rev-vdW-DF2 with HSE06 band edges run on stibnite Sb2S3 (Pnma), Er on Sb's site, on the 4c site with 5 S neighbours at a mean 2.70 Å, with the pure elements as reservoirs (remark: a lower state may be missing; the guest's 4f shell is frozen; not checked against measurements) finished: formation energy with Fermi level in mid gap = -4.24 eV, most stable charge with Fermi level in mid gap = 0.00 e
r2SCAN-D4//ωB97X-D3(BJ) run on the gas-phase protolysis Ga(C2H5)3 + CH3CH2OH → Ga(CH3CH2O)(C2H5)2 + C2H6 (remark: the same calculation in ωB97M-V missed its lab check on activation energies) finished: activation enthalpy at 298 K (from separated reactants, singlet path) = 8.6 kJ/mol
DD-PBE0 on HSE06 geometries run on gallium phosphide, Ga on the P site (Ga_P), charge 0, spin 1, about C3v symmetry, nucleus: Ga with 1 Ga at 2.35 Å and 3 P at 2.36 to 2.37 Å, 2.35 Å from the atom with the most spin (remark: the ground state is unsure; the isotropic part lacks core polarization) finished: isotropic ⁶⁹Ga hyperfine coupling a = -59.0 MHz, axial ⁶⁹Ga hyperfine coupling b (A∥ = a + 2b) = -0.76 MHz
DD-r2SCAN run on zinc-blende SiGe (F-43m), P on Ge's site next to a vacancy of Ge, an ordered alloy, net spin 0 μB at charge +1 and 1 μB at charge 0, in a metastable form at charge 0 (remark: the same atoms are lower as another defect; such barriers missed their lab check, and real ones can be far lower) finished: Marcus capture barrier (electron capture at charge +1) = 1.21 eV, classical capture barrier from the configuration-coordinate curves (hole capture at charge 0) = 0.00 eV, Marcus capture barrier (hole capture at charge 0) = 0.00 eV
r2SCAN+rVV10//rev-vdW-DF2 run on adsorbed AlHI2 → adsorbed AlHI + adsorbed I on θ-CuAl2(101) with Al/Cu termination (remark: the same calculation in rev-vdW-DF2 missed its lab check) finished: activation barrier from the adsorbed reactant = 0.00 eV, energy of the transition state relative to the gas-phase reactant = -2.02 eV
HSE06 on r2SCAN geometries run on non-crystalline In–Ga–Zn oxide with [In]:[Ga]:[Zn] = 2:3:1, In atom (bonded to 6 O; 3.50 Å from the defect) at an O vacancy with one H 2.0 Å away (charge -1; as H on metal; the missing O was bonded to 1 In and 2 Ga; the metals nearest to the vacant site are In at 1.5 Å, Ga at 2.0 Å, Ga at 2.6 Å, Zn at 3.3 Å and Ga at 3.4 Å) (remark: such values missed their lab check, which had only other elements; a learned potential made the glass; it may ionize in a larger cell; metals trap two of the electrons, and in HSE06 such forms are almost never as stable as charge +1) finished: quadrupole coupling C_Q of ¹¹⁵In = -107 MHz
HSE06 hybrid DFT run on near-interface Si vacancy, HfO2/SiO2 on (001) Si, 1.7 Å into the Si from interface 1, the upper (001) face of Si against SiO2, at a site bonded to 4 Si, Fermi level at the VBM of Si, against Si (remark: one site in one model; includes a wider rearrangement of the stack; not checked against measurements) finished: formation energy (charge 0) = 3.53 eV, formation energy (charge -1) = 4.18 eV
r2SCAN ΔSCF on r2SCAN+rVV10 geometries run on hydroxylated anatase TiO2(001) surface (4.7 terminal OH/nm²), Si atom (in SiH3; bonded to 3 H, and to O of the surface) of the adsorbed product of the step O-H* + SiH3(NiPr2) → O-SiH3* + HNiPr2, coverage 0.78 per nm² (remark: its lab check passed, but had no case like this; the real surface's full reconstruction is left out; the product may have lower forms) finished: core-level Si 2p3/2 binding energy (from the vacuum level of the adsorbate-free surface, calibrated to one measured line) = 106.67 eV
HSE06 on r2SCAN geometries run on In-Ga-O in the amorphous phase (In:Ga at. ratio 3:1), O atom (bonded to 4 In; 3.12 Å from the defect) at an O vacancy holding one H (charge +1; as H on metal; the missing O was bonded to 3 In and 1 Ga; nearest metals In at 2.1 Å, Ga at 2.2 Å, In at 2.2 Å, In at 2.5 Å and In at 3.4 Å) (remark: such values missed their lab check; a learned potential made the glass) finished: quadrupole coupling C_Q of ¹⁷O = 2.81 MHz
r2SCAN meta-GGA run on amorphous In-Zn oxide (In:Zn = 2:1), O atom (bonded to 3 In and 1 Zn; 2.81 Å from the defect) at interstitial H (charge -1; as a hydroxyl; nearest metals Zn at 2.4 Å, In at 2.5 Å, Zn at 2.8 Å, Zn at 2.8 Å and Zn at 2.9 Å) (remark: such values missed their lab check; a learned potential made the glass; it may ionize in a larger cell; metals trap two of the electrons, and in HSE06 such forms are almost never as stable as charge +1; includes a lasting rearrangement of the glass; the sign means little, as η is near 1) finished: quadrupole coupling C_Q of ¹⁷O = 1.78 MHz, field-gradient asymmetry η = 0.98
harmonic transition-state theory on rev-vdW-DF2 run on N2O(ads) → N2(ads) + O(ads) on Ru(0001) with 0.6 nm⁻² of preadsorbed para-cymene, 1.59 nm² cell, cymene: p-cymene (remark: this method missed its lab check on clean surfaces' barriers) finished: log10 of the forward rate constant in s⁻¹ (200 °C) = 11.4, log10 of the forward rate constant in s⁻¹ (300 °C) = 11.6, log10 of the forward rate constant in s⁻¹ (400 °C) = 11.7, log10 of the backward rate constant in s⁻¹ (300 °C, per site at unit coverages) = -13.8
r2SCAN+rVV10//rev-vdW-DF2 run on reaction Cu(P(CH3)3)(Cp)* + H* → Cu(P(CH3)3)* + CpH* on Al/Cu-terminated η2-CuAl(001) (axes b < c < a) (remark: this method puts whole depositions too far uphill) finished: reaction energy (each species adsorbed separately) = -0.99 eV
ωB97M-V/SMD//B3LYP-D4 run on aqueous cleavage of the Ge-F bond of Ge(OH)3-F by F⁻, 3 further explicit waters, etchant at 1 mol/L, associative path (remark: this method missed its lab check) finished: gas-phase electronic part of the Gibbs energy barrier at 25 °C = 44.6 kJ/mol, continuum solvation part of the Gibbs energy barrier at 25 °C = -2.8 kJ/mol, zero-point part of the Gibbs energy barrier at 25 °C = -4.3 kJ/mol, thermal enthalpy part of the Gibbs energy barrier at 25 °C = -1.9 kJ/mol, entropic (-TΔS) part of the Gibbs energy barrier at 25 °C = 1.3 kJ/mol
r2SCAN+rVV10//rev-vdW-DF2 run on solid Fe(C5H7O3)3 (C5H7O3 has SMILES COC(=O)C=C(C)[O-]), molecular crystal, space group P-1, 2 formula units per primitive cell, hypothetical packing copied from the Al analogue (remark: the same calculation in rev-vdW-DF2 missed its lab check on differences between like compounds; melting and decomposition are ignored) finished: log10 of the vapor pressure in Pa (25 °C) = -5.9, log10 of the vapor pressure in Pa (100 °C) = -0.8, log10 of the vapor pressure in Pa (150 °C) = 1.5, log10 of the vapor pressure in Pa (200 °C) = 3.4, sublimation temperature at a vapor pressure of 1 Torr = 438 K
HSE06 hybrid DFT run on arsenic triselenide (#12), Ag incorporated on the As sublattice (Ag_As), on the 4i site with 6 Se neighbours at a mean 2.68 Å finished: distance from the Ag atom to its nearest neighbour, Se (charge -4) = 2.60 Å, displacement of the Ag atom from the lattice site (charge -4) = 0.66 Å
DD-RSH-CAM run on MgZnO2 (Pmc21), Re on Mg's site, an ordered alloy (remark: spin-orbit coupling matters here, and is left out; less sure for a partly filled d or f shell; the host's gap may be too wide) finished: transition level above valence band (+4/+3) = 1.50 eV, transition level below conduction band (+4/+3) = 4.23 eV, transition level above valence band (+3/+2) = 3.25 eV, transition level below conduction band (+3/+2) = 2.48 eV, transition level above valence band (+2/+1) = 4.24 eV, transition level below conduction band (+2/+1) = 1.49 eV